DFT results

Q: What does HSE06 with spin–orbit coupling give for InₓGa₁₋ₓAs (x = 0.3125)/In₀.₁₈₇₅Al₀.₈₁₂₅As₀.₁₂₅P₀.₈₇₅ on In₀.₂₅Ga₀.₇₅As(001)?
A: The conduction band offset ΔE_c (positive if lower in the first layer) is 0.309 eV, the valence band offset ΔE_v (positive if lower in the second layer) is 0.696 eV, the computed band gap E_g of the first layer is 0.809 eV and the computed band gap E_g of the second layer is 1.81 eV.

Q: What does r2SCAN+rVV10 with HSE06 band edges give for the Fm3̄m LiF(100)/P4₂/mnm MgF₂(110) interface?
A: The valence band offset ΔE_v (positive if lower in the substrate) is -0.163 eV and the conduction band offset ΔE_c (positive if lower in the substrate) is 2.05 eV.

Q: What does r2SCAN+rVV10 with HSE06 band edges give for the Fm3̄m NaBr(100)/F4̄3m TiNiSn(100) interface?
A: The valence band offset ΔE_v (positive if lower in the substrate) is -4.18 eV and the conduction band offset ΔE_c (positive if lower in the substrate) is 0.567 eV.

Task: estimate the r2SCAN+rVV10 result for Fm-3m Ag(111) on Fm-3m Pt(111).
Answer: interfacial work of separation 3.07 J/m^2, smallest cross-interface atomic separation 2.65 angstrom and work function difference (film minus the substrate) -1.34 eV

Task: estimate the HSE06 with spin–orbit coupling result for In₀.₁₂₅Ga₀.₈₇₅As₀.₂₅Sb₀.₇₅/In₀.₀₆₂₅Al₀.₆₈₇₅Ga₀.₂₅As₀.₁₈₇₅Sb₀.₈₁₂₅ on InAs(001).
Answer: conduction band offset ΔE_c (positive if lower in the first layer) 0.766 eV, valence band offset ΔE_v (positive if lower in the second layer) 0.326 eV, computed band gap E_g of the first layer 0.344 eV and computed band gap E_g of the second layer 1.44 eV

Task: estimate the r2SCAN+rVV10 result for Mo(110) on YTaO4(010) (M′-fergusonite structure) (remark: this method failed a lab check: a work of adhesion's change between two substrates).
Answer: interfacial work of separation 1.37 J/m^2, work of adhesion (lesser of the work of separation and twice the metal surface energy) 1.37 J/m^2 and equilibrium wetting angle θ_eq 126 degrees

Task: estimate the r2SCAN+rVV10 result for I4̄2d CuAlSe₂(101) covered by Cmce CoGe₂(110).
Answer: smallest cross-interface atomic separation 2.22 angstrom and interface dipole potential step ΔV -0.133 eV

Task: estimate the r2SCAN+rVV10 result for a vertical TeO₂/BiTeBr heterostructure of monolayers.
Answer: adhesion energy 11.5 meV/Å², vertical distance between the layers 3.09 angstrom and potential step due to the interface dipole -0.0103 eV

Task: estimate the r2SCAN+rVV10 result for the In(101)/ML MoTe₂ contact.
Answer: work of adhesion W_adh for rigid separation 0.433 J/m^2, vertical distance between the monolayer and the surface 3.40 angstrom, work function Φ of the contact 3.92 eV and vacuum level shift on adding the 2D layer 0.152 eV

Task: estimate the r2SCAN+rVV10 result for Ir(001) on top of orthorhombic perovskite-structured NaTaO₃(001).
Answer: interface distance d_int 1.59 angstrom

Task: estimate the r2SCAN+rVV10 with HSE06 band edges result for P3̄1m Ta₂N(101̄0)/R3m InGaZnO₄(112̄0) (remark: this method failed a lab check: a barrier's change between two metals on one substrate).
Answer: electron injection barrier -0.245 eV and hole injection barrier 3.23 eV

Q: What does r2SCAN+rVV10 give for I4/mmm Sr₄P₂O(001) covered by Fm3̄m KI(100), fit 2?
A: The interfacial work of separation is 0.253 J/m^2, the smallest cross-interface atomic separation is 3.53 angstrom and the interface dipole potential step ΔV is -0.257 eV.

Task: estimate the r2SCAN+rVV10 with HSE06 band edges result for P42/nmc HfO2(001) on P-1 HfZrO4(001) [baddeleyite (001)].
Answer: valence band offset ΔE_v (positive if lower in the substrate) -0.457 eV and conduction band offset ΔE_c (positive if lower in the substrate) 0.479 eV

Task: estimate the r2SCAN+rVV10 result for Fm3̄m CaO(100) covered by I4/m Ti₅Se₄(110) (remark: this method failed a lab check: work of separation).
Answer: interfacial work of separation 0.894 J/m^2

Q: What does r2SCAN+rVV10 give for Ta(110) on AlF3(01−12) (rhombohedral trifluoride structure)?
A: The interface distance d_int is 1.62 angstrom.

Task: estimate the HSE06 with spin–orbit coupling result for In₀.₁₈₇₅Ga₀.₈₁₂₅As₀.₆₈₇₅Sb₀.₃₁₂₅/Al₀.₆₂₅Ga₀.₃₇₅As₀.₄₃₇₅Sb₀.₅₆₂₅ on InP(001).
Answer: conduction band offset ΔE_c (positive if lower in the first layer) 0.816 eV, valence band offset ΔE_v (positive if lower in the second layer) 0.102 eV, computed band gap E_g of the first layer 0.569 eV and computed band gap E_g of the second layer 1.49 eV

Q: What does r2SCAN+rVV10 give for Immm Rb₂PtS₂(011) covered by P3̄m1 MgCl₂(0001), fit 2?
A: The interfacial work of separation is 0.204 J/m^2, the smallest cross-interface atomic separation is 3.32 angstrom and the interface dipole potential step ΔV is 0.0665 eV.

Q: What does HSE06 with spin–orbit coupling give for InₓGa₁₋ₓN (x = 0.375)/In₀.₀₆₂₅Al₀.₈₁₂₅Ga₀.₁₂₅N on Mg₀.₁₂₅Zn₀.₈₇₅O(0001) (remark: this method failed a lab check: barrier for holes)?
A: The valence band offset ΔE_v (positive if lower in the second layer) is 0.655 eV.

Experiment gives the interface of GaSb with AlSb a conduction band offset of 0.487 eV (AlSb's edge is the higher, 300 K) and a valence band offset of 0.39 eV (in size, (100) face, AlSb on GaSb(100), photoemission).
Q: What does HSE06 with spin–orbit coupling give for GaSb/AlSb on In0.25Al0.75Sb(110)?
A: The conduction band offset ΔE_c (positive if lower in the first layer) is 0.809 eV, the valence band offset ΔE_v (positive if lower in the second layer) is 0.493 eV, the computed band gap E_g of the first layer is 0.173 eV and the computed band gap E_g of the second layer is 1.48 eV.

Task: estimate the r2SCAN with HSE06 band edges result for the ZnS(001)–Tb interface (remark: this method failed a lab check: a barrier's change between two contacts on one III–V crystal; this method failed a lab check: a barrier's change between two nitrides or other such compounds on Si or Ge; 4f levels left out).
Answer: electron injection barrier 1.40 eV and hole injection barrier 1.96 eV

Task: estimate the r2SCAN+rVV10 result for Imma SiB₃(110) covered by Pm3̄m KZnF₃(110).
Answer: interfacial work of separation 1.90 J/m^2, smallest cross-interface atomic separation 1.40 angstrom and interface dipole potential step ΔV -0.645 eV

Q: What does HSE06 with spin–orbit coupling give for In0.5625Al0.375Ga0.0625As/GaAs0.0625Sb0.9375 on InP(001)?
A: The conduction band offset ΔE_c (positive if lower in the first layer) is 0.500 eV, the valence band offset ΔE_v (positive if lower in the second layer) is -0.984 eV, the computed band gap E_g of the first layer is 1.17 eV and the computed band gap E_g of the second layer is 0.688 eV.

Task: estimate the r2SCAN+rVV10 result for Fm-3m ThSe(100) on F-43m BP(110).
Answer: smallest cross-interface atomic separation 2.54 angstrom and interface dipole potential step ΔV -2.75 eV

Task: estimate the r2SCAN+rVV10 result for C2/m BaBiO₃(111) covered by Pm3̄m TbHg(110) (remark: this method failed a lab check: work of separation).
Answer: interfacial work of separation 3.81 J/m^2